Relaxed structures from a DFT study of these cases:
- an N dangling bond (backed by two Si) with Se in place of the N near the interface of SiO2 on Si3N4
- an N dangling bond (backed by two Si) near the interface of SiO2 on Si3N4

They can include metastable forms and reference structures, such as a clean host or a free molecule. Learned potentials proposed many of the starting structures, and made any amorphous part.

A periodic cell (H10N80O75SeSi97, charge +2), relaxed in r2SCAN:
263
Lattice="11.3 0 0 0 11.3 0 0.0291 0.0511 25.4063" pbc="T T T"
O 6.332 10.144 0.145
Si 6.901 8.623 0.245
N 1.843 6.49 0.299
Si 3.238 9.745 0.291
O 10.537 10.588 0.287
O 9.007 5.914 0.39
N 10.749 7.872 0.422
Si 9.657 2.257 0.641
O 5.01 5.945 0.802
N 4.217 8.38 0.809
O 11.105 2.953 0.914
N 1.698 9.284 0.858
Si 1.182 2.026 1.018
Si 6.139 4.818 1.078
N 3.797 11.156 1.088
N 8.315 3.084 1.245
Si 3.516 3.832 1.284
Si 5.528 10.915 1.277
Si 10.046 6.625 1.401
N 6.284 1.042 1.613
O 2.586 2.548 1.636
N 5.119 3.52 1.723
N 9.297 0.869 1.81
N 6.668 7.973 1.848
Si 10.659 11.121 1.837
Si 1.585 6.152 1.914
Si 7.8 1.589 2.037
N 11.264 5.529 1.953
N 0.71 0.888 2.181
N 2.769 4.98 2.298
N 7.133 5.279 2.435
Si 5.062 8.424 2.366
Si 1.332 9.204 2.549
Si 5.554 2.166 2.721
Si 8.066 3.887 2.748
N 11.005 9.783 2.849
N 5.224 10.062 2.807
Si 7.441 6.916 2.948
N 9.195 7.064 2.943
H 10.297 9.056 2.907
Si 3.775 11.023 2.875
N 1.527 7.557 3.035
N 7.131 2.538 3.412
Si 11.039 4.629 3.379
H 3.734 6.836 3.474
N 2.389 10.202 3.514
N 4.328 1.275 3.628
N 9.531 3.894 3.645
H 9.739 1.544 3.725
N 0.934 3.439 3.683
N 4.465 7.495 3.702
Si 0.745 1.714 3.773
Si 2.435 4.263 3.804
N 10.478 1.296 4.364
N 11.244 5.982 4.616
Si 9.741 6.695 4.58
N 6.913 7.254 4.622
N 2.489 5.694 4.692
Si 1.396 6.93 4.663
N 1.965 1.172 4.902
N 3.469 3.541 4.976
Si 3.541 1.881 5.075
Si 1.899 10.742 5.091
H 7.614 2.363 5.188
Si 5.307 7.203 5.163
Si 9.238 3.922 5.367
N 8.662 5.482 5.365
Si 10.266 0.277 5.646
N 0.339 10.47 5.719
Si 3.335 4.998 5.932
N 9.327 7.79 5.872
N 8.246 2.645 5.966
Si 7.88 6.794 5.981
N 4.885 5.685 6.058
H 0.048 4.518 6.209
N 1.857 7.721 6.165
N 3.092 10.168 6.227
H 5.637 10.739 6.236
N 8.939 10.67 6.244
N 10.655 3.787 6.295
N 5.094 8.304 6.546
N 4.222 1.557 6.664
Si 3.365 8.528 6.755
Si 9.331 9.091 6.899
Si 4.372 11.133 6.85
N 10.669 1.007 7.18
N 2.197 5.153 7.306
Si 5.844 5.327 7.445
N 7.037 6.606 7.434
Si 0.299 10.829 7.41
Si 7.515 2.53 7.483
Si 10.768 2.648 7.484
N 6.17 3.593 7.609
Si 1.784 6.8 7.673
Si 8.056 10.929 7.734
N 7.735 9.209 7.791
N 6.893 0.918 7.865
Si 6.349 8.183 7.855
Si 4.761 2.594 8.017
N 10.764 9.413 7.986
N 1.605 0.155 8.228
N 3.141 7.666 8.281
N 0.833 2.876 8.464
N 9.254 2.861 8.548
Si 2.028 4.079 8.6
N 4.344 10.799 8.573
N 3.447 3.268 8.864
N 4.95 5.577 8.855
N 0.498 6.957 8.886
Si 5.725 0.387 9.159
N 8.914 11.279 9.215
Si 1.222 1.432 9.295
Si 0.261 8.652 9.284
Si 2.756 10.832 9.325
Si 4.286 7.032 9.418
N 5.591 8.185 9.458
N 5.225 1.897 9.622
H 5.315 5.036 9.632
Si 9.468 1.536 9.706
Se 9.379 4.522 9.761
N 1.795 9.496 9.901
N 1.669 4.835 10.116
Si 0.215 5.735 10.138
N 2.597 1.059 10.316
N 11.098 1.199 10.257
Si 3.742 2.38 10.34
N 6.466 10.678 10.275
Si 8.013 11.246 10.678
Si 5.837 9.168 10.837
H 8.792 7.157 10.92
N 10.925 8.763 10.884
N 8.368 1.669 10.996
N 3.813 6.501 11.003
Si 2.89 5.029 11.321
Si 1.212 9.205 11.475
N 3.652 3.491 11.682
Si 9.944 7.611 11.718
Si 11.269 0.603 11.796
N 11.117 6.287 11.755
O 7.01 8.786 11.926
N 4.418 9.185 11.897
Si 3.746 7.625 12.307
N 8.583 10.871 12.281
N 2.015 8.008 12.431
N 0.895 10.658 12.367
Si 8.76 1.299 12.612
O 2.152 5.392 12.734
N 10.438 1.573 12.887
Si 1.093 6.604 12.915
O 5.572 4.68 12.959
Si 7.345 9.959 13.041
N 5.983 11.07 13.057
Si 4.416 3.556 13.289
N 9.552 8.2 13.277
Si 4.525 10.218 13.338
O 3.17 11.108 13.548
H 10.192 8.933 13.569
O 5.132 2.174 13.662
N 4.632 7.023 13.72
O 7.749 1.774 13.762
O 7.426 6.744 13.833
Si 5.993 5.933 13.904
Si 1.636 10.743 13.93
Si 6.27 1.135 14.053
O 1.126 3.03 14.184
Si 11.283 1.914 14.324
O 0.73 6.859 14.483
Si 8.364 7.928 14.502
O 3.478 3.827 14.623
O 0.757 0.533 14.691
O 1.44 9.388 14.727
N 7.489 9.424 14.667
N 4.756 9.503 14.906
Si 4.447 7.862 15.228
O 6.194 5.159 15.319
O 10.214 2.348 15.404
Si 2.16 3.29 15.444
O 6.231 0.479 15.537
Si 1.452 7.954 15.476
Si 6.186 10.13 15.689
O 2.975 7.524 15.772
O 9.1 7.72 15.916
O 2.359 1.853 16.23
O 5.569 7.381 16.312
O 1.408 4.324 16.48
Si 6.282 5.961 16.722
O 10.412 5.733 16.853
O 0.78 8.182 16.909
Si 10.198 2.026 16.991
O 8.704 1.527 17.223
Si 9.251 6.787 17.241
O 0.05 0.962 17.328
O 6.083 9.898 17.291
Si 1.658 0.882 17.402
O 7.759 6.135 17.353
O 1.931 10.555 17.448
Si 0.144 4.666 17.496
O 5.404 5.109 17.727
O 10.553 3.356 17.803
Si 1.187 9.238 18.104
O 4.646 2.764 18.335
Si 7.9 1.771 18.596
O 7.221 3.24 18.593
O 9.628 7.538 18.634
O 6.772 0.672 18.725
O 2.238 1.563 18.745
Si 5.743 3.895 18.729
O 11.062 9.716 18.708
Si 5.78 10.731 18.669
O 4.324 0.126 18.787
O 0.6 5.214 18.927
Si 3.808 1.629 19.137
O 2.074 8.405 19.196
Si 9.95 8.867 19.535
O 8.991 1.5 19.743
O 8.537 9.605 19.775
O 6.005 9.818 19.988
O 5.691 4.614 20.165
O 3.841 6.589 20.212
Si 0.745 5.015 20.531
Si 2.512 7.494 20.492
O 3.938 2.137 20.66
O 1.843 3.835 20.704
Si 7.362 9.847 20.886
O 1.335 6.469 20.991
O 10.605 8.761 21.027
Si 4.832 5.627 21.088
Si 8.942 1 21.281
O 10.657 4.571 21.305
Si 3.136 3.264 21.496
O 7.643 11.329 21.534
O 10.223 0.075 21.616
O 2.908 8.504 21.706
O 3.977 4.568 21.98
O 5.821 6.526 21.975
O 7.303 8.705 22.03
O 8.948 2.425 22.059
Si 10.839 9.969 22.119
O 1.115 10.289 22.353
Si 10.045 3.56 22.465
O 2.667 2.453 22.785
Si 6.837 7.392 22.877
Si 2.2 9.245 22.945
O 11.288 2.673 22.975
O 8.123 6.482 23.282
O 10.129 9.445 23.473
Si 1.413 2.928 23.648
O 9.365 4.323 23.733
O 1.466 4.611 23.733
O 1.289 8.174 23.766
O 3.715 6.557 23.975
O 3.238 9.853 24.051
Si 8.354 5.367 24.445
N 6.144 7.78 24.4
Si 2.575 5.504 24.531
H 9.57 1.787 24.691
O 1.516 1.864 24.872
O 6.933 4.781 25.023
O 3.404 4.245 25.145
Si 4.723 7.175 25.122
Si 9.982 9.263 25.061
Si 1.102 8.002 25.353
O 8.474 8.888 25.376

A periodic cell (H10N80O75SeSi97), relaxed in r2SCAN:
263
Lattice="11.3 0 0 0 11.3 0 0.0291 0.0511 25.4063" pbc="T T T"
O 6.322 10.117 0.136
N 1.832 6.467 0.312
Si 6.895 8.601 0.259
Si 3.23 9.718 0.306
O 10.547 10.563 0.282
O 9.004 5.9 0.381
N 10.738 7.843 0.419
Si 9.651 2.224 0.606
O 4.999 5.924 0.789
N 4.212 8.359 0.82
O 11.1 2.922 0.873
N 1.69 9.255 0.857
Si 1.176 1.996 0.998
Si 6.13 4.8 1.064
N 3.788 11.133 1.081
N 8.313 3.069 1.193
Si 3.498 3.815 1.28
Si 5.518 10.892 1.268
Si 10.039 6.598 1.417
N 6.267 1.028 1.563
O 2.582 2.519 1.602
N 9.274 0.842 1.743
N 5.106 3.503 1.691
Si 10.645 11.109 1.843
Si 1.57 6.124 1.933
N 6.663 7.95 1.852
Si 7.786 1.574 1.989
N 11.252 5.495 1.958
N 0.711 0.856 2.151
N 2.752 4.946 2.302
N 7.131 5.259 2.405
Si 5.061 8.403 2.386
Si 1.324 9.176 2.554
Si 5.539 2.145 2.686
Si 8.066 3.865 2.707
N 10.998 9.753 2.824
N 5.226 10.049 2.797
N 9.19 7.042 2.94
H 10.285 9.04 2.942
Si 3.771 11.009 2.875
Si 7.437 6.887 2.96
N 1.519 7.53 3.043
N 7.113 2.526 3.338
Si 11.024 4.597 3.399
H 3.706 6.843 3.499
N 2.397 10.167 3.494
N 4.323 1.265 3.609
N 9.511 3.854 3.62
N 0.92 3.396 3.663
N 4.468 7.471 3.712
Si 0.734 1.668 3.765
Si 2.418 4.23 3.821
H 9.719 1.727 3.892
N 10.465 1.184 4.292
N 11.239 5.956 4.612
Si 9.739 6.671 4.593
N 6.908 7.219 4.616
N 2.481 5.664 4.693
Si 1.395 6.904 4.692
N 1.967 1.122 4.866
N 3.443 3.512 4.988
Si 3.527 1.852 5.082
H 7.452 2.423 5.106
Si 1.903 10.693 5.084
Si 5.307 7.165 5.186
N 8.653 5.462 5.327
Si 9.167 3.876 5.356
Si 10.274 0.223 5.635
N 0.342 10.382 5.667
N 8.122 2.621 5.861
N 9.325 7.765 5.871
Si 3.304 4.975 5.965
Si 7.882 6.763 5.988
N 4.864 5.652 6.072
N 10.591 3.689 6.24
N 1.886 7.696 6.172
N 3.102 10.139 6.21
H 5.608 10.709 6.196
H 11.207 4.489 6.292
N 8.941 10.637 6.261
N 5.12 8.288 6.535
N 4.197 1.528 6.658
Si 3.393 8.507 6.755
Si 9.352 9.062 6.924
Si 4.372 11.113 6.855
N 10.788 0.965 7.084
N 2.175 5.149 7.328
N 7.022 6.557 7.417
Si 0.334 10.796 7.369
Si 7.535 2.431 7.459
Si 10.634 2.596 7.497
Si 5.844 5.259 7.455
N 6.152 3.53 7.589
Si 1.812 6.807 7.719
N 6.825 0.822 7.849
N 7.75 9.15 7.788
Si 8.036 10.88 7.754
Si 6.37 8.137 7.863
Si 4.729 2.585 8.015
N 10.789 9.401 7.982
N 1.626 0.126 8.211
N 9.06 2.502 8.305
N 3.205 7.655 8.272
N 0.759 2.857 8.438
Si 1.937 4.074 8.633
N 4.331 10.771 8.577
N 3.385 3.256 8.845
N 4.97 5.545 8.878
N 0.62 7.026 8.938
Si 5.706 0.367 9.156
Si 1.175 1.418 9.245
N 8.889 11.182 9.241
Si 0.284 8.659 9.305
Si 2.751 10.836 9.338
Si 4.316 7.013 9.425
N 5.627 8.16 9.474
Si 9.376 1.51 9.626
N 5.176 1.875 9.612
Se 9.544 5.031 9.583
H 5.353 5.016 9.655
N 1.823 9.508 9.934
N 1.636 4.852 10.149
N 11.036 1.159 10.193
Si 0.131 5.792 10.188
N 2.544 1.071 10.314
Si 3.697 2.387 10.323
N 6.436 10.68 10.307
Si 8.001 11.22 10.682
Si 5.855 9.159 10.845
N 10.94 8.779 10.908
N 8.33 1.657 10.965
N 3.821 6.524 11.015
H 8.736 7.25 11.172
Si 2.867 5.054 11.313
Si 1.224 9.215 11.493
Si 11.253 0.601 11.735
N 3.656 3.514 11.672
Si 9.984 7.626 11.805
N 11.195 6.365 11.884
N 4.444 9.197 11.91
O 7.012 8.802 11.968
Si 3.761 7.647 12.317
N 8.591 10.888 12.292
N 0.886 10.68 12.369
N 2.064 8.073 12.505
Si 8.758 1.324 12.568
N 10.444 1.591 12.84
O 2.228 5.446 12.774
O 5.588 4.721 12.97
Si 1.153 6.651 12.974
Si 7.361 9.989 13.052
N 5.994 11.101 13.075
Si 4.425 3.592 13.258
Si 4.538 10.242 13.33
N 9.621 8.267 13.378
O 3.18 11.128 13.545
O 7.768 1.806 13.745
O 5.15 2.218 13.659
N 4.659 7.056 13.749
H 10.276 8.966 13.711
Si 6.021 5.971 13.914
O 7.452 6.797 13.898
Si 1.638 10.774 13.911
Si 6.287 1.178 14.04
O 1.118 3.067 14.173
Si 11.28 1.938 14.269
Si 8.396 7.994 14.537
O 3.49 3.843 14.616
O 0.819 6.884 14.562
O 0.773 0.579 14.679
N 7.507 9.483 14.693
O 1.451 9.455 14.782
N 4.776 9.549 14.917
Si 4.488 7.908 15.243
O 6.218 5.181 15.331
O 10.212 2.353 15.368
Si 2.166 3.317 15.413
O 6.244 0.542 15.542
Si 1.504 8.013 15.51
Si 6.204 10.19 15.677
O 3.028 7.611 15.846
O 9.08 7.802 15.992
O 2.372 1.885 16.222
O 5.607 7.416 16.335
O 1.417 4.342 16.47
Si 6.31 5.99 16.723
O 10.428 5.779 16.846
O 0.805 8.219 16.942
Si 10.202 2.052 16.951
O 8.714 1.543 17.22
O 0.058 1.004 17.326
Si 9.261 6.818 17.258
O 6.105 9.949 17.288
Si 1.666 0.924 17.386
O 7.783 6.138 17.381
Si 0.149 4.691 17.464
O 1.938 10.599 17.48
O 5.435 5.137 17.738
O 10.536 3.393 17.759
Si 1.197 9.278 18.123
O 4.678 2.787 18.332
Si 7.926 1.788 18.598
O 7.253 3.261 18.614
O 2.255 1.608 18.731
Si 5.773 3.919 18.728
O 9.65 7.537 18.672
O 11.068 9.743 18.734
Si 5.795 10.763 18.664
O 4.338 0.155 18.789
O 6.785 0.706 18.753
O 0.602 5.216 18.91
Si 3.823 1.66 19.123
O 2.084 8.448 19.222
Si 9.963 8.876 19.55
O 9.02 1.493 19.74
O 8.546 9.61 19.789
O 6.012 9.841 19.983
O 5.702 4.627 20.171
O 3.841 6.599 20.205
Si 0.743 5.023 20.511
Si 2.513 7.507 20.494
O 3.948 2.162 20.65
O 1.844 3.849 20.692
Si 7.363 9.856 20.889
O 1.331 6.478 20.973
O 10.613 8.761 21.043
Si 4.833 5.641 21.083
Si 8.955 1.001 21.279
O 10.655 4.579 21.285
Si 3.136 3.28 21.487
O 7.651 11.338 21.536
O 10.229 0.073 21.634
O 2.91 8.495 21.723
O 8.951 2.433 22.044
O 3.975 4.583 21.972
O 5.816 6.543 21.968
O 7.291 8.716 22.034
Si 10.839 9.963 22.141
O 1.116 10.278 22.375
Si 10.049 3.569 22.451
O 2.667 2.462 22.77
O 11.295 2.68 22.946
Si 6.832 7.398 22.885
Si 2.196 9.224 22.966
O 8.12 6.484 23.274
O 10.119 9.427 23.48
Si 1.413 2.929 23.641
O 9.363 4.334 23.708
O 1.46 4.612 23.719
O 1.281 8.148 23.771
O 3.7 6.552 23.978
O 3.239 9.827 24.061
Si 8.348 5.365 24.441
N 6.135 7.767 24.404
Si 2.563 5.499 24.54
H 9.573 1.781 24.644
O 1.514 1.847 24.844
O 6.921 4.779 24.997
O 3.385 4.233 25.137
Si 4.713 7.164 25.128
Si 9.979 9.242 25.075
Si 1.091 7.978 25.364
O 8.465 8.869 25.37

A periodic cell (H10N80O75SeSi97, charge +2), relaxed in HSE06:
263
Lattice="11.3 0 0 0 11.3 0 0.0291 0.0511 25.4063" pbc="T T T"
O 6.336 10.143 0.153
N 1.846 6.495 0.316
Si 6.899 8.623 0.251
Si 3.244 9.742 0.297
O 10.528 10.587 0.301
O 9.023 5.911 0.386
N 10.752 7.879 0.44
Si 9.665 2.259 0.664
O 5.019 5.938 0.806
N 4.227 8.381 0.814
O 11.106 2.961 0.94
N 1.705 9.285 0.869
Si 1.185 2.043 1.034
Si 6.149 4.812 1.081
N 3.803 11.151 1.094
N 8.314 3.081 1.255
Si 3.522 3.839 1.297
Si 5.532 10.909 1.285
Si 10.049 6.624 1.408
N 6.29 1.036 1.625
O 2.588 2.56 1.655
N 5.125 3.519 1.729
N 9.306 0.878 1.829
Si 10.665 11.126 1.845
Si 1.586 6.159 1.93
N 6.669 7.971 1.853
Si 7.802 1.59 2.046
N 11.268 5.535 1.965
N 0.714 0.893 2.187
N 2.771 4.986 2.307
N 7.139 5.277 2.435
Si 5.067 8.424 2.372
Si 1.337 9.211 2.557
Si 5.558 2.163 2.723
Si 8.067 3.886 2.755
N 5.226 10.062 2.812
N 9.195 7.061 2.944
H 10.306 9.062 2.91
N 11.012 9.789 2.855
Si 3.778 11.025 2.879
Si 7.442 6.911 2.95
N 1.528 7.564 3.046
N 7.134 2.536 3.416
Si 11.04 4.635 3.389
H 3.734 6.839 3.478
N 2.393 10.208 3.52
N 4.333 1.275 3.631
H 9.75 1.525 3.712
N 0.932 3.441 3.689
N 9.531 3.901 3.651
N 4.467 7.496 3.705
Si 0.748 1.716 3.778
Si 2.432 4.261 3.807
N 10.482 1.302 4.368
N 11.244 5.986 4.622
Si 9.737 6.692 4.579
N 6.912 7.248 4.619
N 2.487 5.693 4.693
Si 1.398 6.93 4.668
N 1.97 1.174 4.902
N 3.465 3.543 4.979
Si 3.544 1.882 5.073
Si 1.901 10.748 5.097
H 7.623 2.366 5.193
Si 5.308 7.199 5.164
Si 9.241 3.927 5.37
N 8.664 5.486 5.367
Si 10.27 0.286 5.652
N 0.339 10.48 5.724
Si 3.335 5 5.931
N 9.321 7.793 5.864
N 8.248 2.652 5.972
Si 7.878 6.799 5.977
N 4.884 5.684 6.054
H 0.048 4.52 6.211
N 1.867 7.717 6.168
N 3.09 10.168 6.232
H 5.638 10.731 6.245
N 8.944 10.675 6.241
N 10.654 3.792 6.3
N 5.093 8.303 6.541
N 4.228 1.556 6.659
Si 3.367 8.528 6.755
Si 9.329 9.096 6.891
Si 4.371 11.134 6.851
N 10.662 1.011 7.191
N 2.202 5.153 7.303
Si 5.843 5.329 7.44
N 7.034 6.609 7.426
Si 0.29 10.829 7.413
Si 7.518 2.536 7.487
Si 10.761 2.653 7.488
N 6.172 3.596 7.608
Si 1.794 6.798 7.673
Si 8.053 10.932 7.725
Si 6.347 8.185 7.844
N 7.731 9.214 7.772
N 6.892 0.924 7.862
Si 4.767 2.591 8.01
N 10.758 9.41 7.981
N 1.6 0.158 8.221
N 3.146 7.668 8.28
N 0.828 2.882 8.466
N 9.252 2.878 8.555
Si 2.031 4.078 8.594
N 4.34 10.8 8.571
N 4.953 5.577 8.85
N 3.448 3.264 8.852
N 0.502 6.955 8.876
Si 5.722 0.388 9.15
N 8.91 11.279 9.203
Si 1.217 1.433 9.286
Si 0.264 8.648 9.273
Si 2.751 10.837 9.314
Si 4.294 7.033 9.409
N 5.597 8.186 9.447
N 5.22 1.896 9.612
H 5.32 5.039 9.625
Si 9.472 1.532 9.689
Se 9.389 4.503 9.768
N 1.79 9.497 9.885
N 1.678 4.84 10.105
Si 0.225 5.736 10.128
N 11.094 1.191 10.246
N 2.592 1.06 10.302
Si 3.736 2.379 10.327
N 6.466 10.68 10.264
Si 8.011 11.25 10.665
Si 5.847 9.166 10.826
H 8.805 7.137 10.909
N 10.932 8.751 10.874
N 8.371 1.667 10.979
N 3.824 6.497 10.992
Si 2.9 5.029 11.308
Si 1.216 9.199 11.459
N 3.652 3.489 11.669
N 11.129 6.283 11.745
Si 9.952 7.599 11.708
Si 11.254 0.585 11.781
O 7.029 8.789 11.902
N 4.436 9.171 11.887
Si 3.756 7.617 12.296
N 0.895 10.651 12.346
N 8.592 10.874 12.262
N 2.027 8.008 12.413
Si 8.761 1.3 12.595
O 2.166 5.397 12.719
N 10.439 1.564 12.871
Si 1.107 6.607 12.9
O 5.561 4.672 12.962
Si 7.36 9.954 13.023
N 5.994 11.059 13.039
Si 4.409 3.544 13.278
N 9.548 8.193 13.262
Si 4.54 10.203 13.322
O 3.18 11.083 13.519
O 5.129 2.161 13.639
H 10.192 8.916 13.562
O 7.743 1.778 13.733
N 4.635 7.018 13.711
O 7.42 6.739 13.819
Si 5.99 5.927 13.899
Si 1.646 10.736 13.902
Si 6.273 1.13 14.028
O 1.098 3.041 14.196
Si 11.28 1.902 14.311
O 0.745 6.869 14.465
Si 8.36 7.918 14.485
O 3.465 3.799 14.609
N 7.497 9.419 14.649
O 0.781 0.536 14.659
O 1.44 9.391 14.709
N 4.771 9.497 14.89
Si 4.455 7.859 15.216
O 6.2 5.158 15.311
O 10.194 2.291 15.387
Si 2.147 3.288 15.442
O 6.241 0.476 15.509
Si 1.462 7.962 15.461
Si 6.196 10.131 15.668
O 2.982 7.535 15.756
O 9.09 7.704 15.9
O 2.343 1.856 16.233
O 5.569 7.373 16.302
O 1.411 4.331 16.475
Si 6.283 5.956 16.714
O 10.414 5.741 16.859
O 0.798 8.191 16.896
Si 10.196 2.009 16.979
O 8.707 1.518 17.237
Si 9.245 6.788 17.234
O 0.052 0.957 17.329
O 7.757 6.135 17.347
O 6.085 9.91 17.271
Si 1.657 0.88 17.406
Si 0.142 4.663 17.484
O 1.931 10.557 17.458
O 5.413 5.093 17.714
O 10.549 3.353 17.759
Si 1.194 9.233 18.103
O 4.65 2.764 18.357
Si 7.903 1.768 18.606
O 7.223 3.233 18.601
O 9.613 7.544 18.625
O 6.779 0.667 18.724
O 2.247 1.558 18.743
Si 5.751 3.895 18.732
O 11.068 9.696 18.712
Si 5.786 10.731 18.657
O 4.335 0.128 18.786
O 0.593 5.181 18.925
Si 3.813 1.623 19.145
O 2.082 8.401 19.192
Si 9.947 8.862 19.537
O 8.985 1.499 19.758
O 8.538 9.599 19.781
O 6.011 9.813 19.971
O 5.702 4.632 20.155
O 3.844 6.595 20.223
Si 0.744 5.003 20.527
Si 2.509 7.492 20.491
O 3.927 2.122 20.67
O 1.844 3.832 20.714
Si 7.358 9.843 20.882
O 1.33 6.462 20.967
O 10.595 8.759 21.032
Si 4.838 5.629 21.086
Si 8.939 0.992 21.291
O 10.659 4.561 21.304
Si 3.138 3.26 21.5
O 7.639 11.321 21.535
O 10.214 0.064 21.629
O 2.887 8.498 21.711
O 3.989 4.559 21.966
O 5.82 6.521 21.983
O 7.287 8.702 22.025
O 8.958 2.414 22.07
Si 10.832 9.96 22.128
O 1.106 10.28 22.362
Si 10.048 3.559 22.467
O 2.669 2.464 22.798
Si 6.834 7.391 22.879
O 11.294 2.689 22.991
Si 2.193 9.24 22.954
O 8.118 6.484 23.287
O 10.131 9.44 23.487
Si 1.419 2.946 23.66
O 9.358 4.328 23.722
O 1.475 4.623 23.746
O 1.288 8.174 23.783
O 3.717 6.556 23.995
O 3.231 9.849 24.058
Si 8.357 5.37 24.446
N 6.146 7.78 24.406
Si 2.579 5.51 24.552
H 9.588 1.793 24.712
O 1.518 1.893 24.889
O 6.945 4.779 25.03
Si 4.732 7.172 25.133
Si 9.98 9.262 25.074
O 3.401 4.248 25.16
Si 1.104 8.006 25.369
O 8.473 8.885 25.388
